- bare Cu(110), inhibitor layer of butanethiol (bound by BuSH → C4H9S* + ½ H2), 1.08 nm² cell: rev-vdW-DF2//r2SCAN+rVV10 (remark: r2SCAN+rVV10 missed its lab check on layers' densities and losses) reaction energy per added molecule from 0 to 0.9 per nm² -1.66 eV, reaction energy per added molecule from 0.9 to 1.9 per nm² -1.78 eV, reaction energy per added molecule from 1.9 to 2.8 per nm² -1.87 eV, reaction energy per added molecule from 2.8 to 3.7 per nm² -1.55 eV, reaction energy per added molecule from 3.7 to 4.6 per nm² -1.64 eV, reaction energy per added molecule from 4.6 to 5.6 per nm² -0.94 eV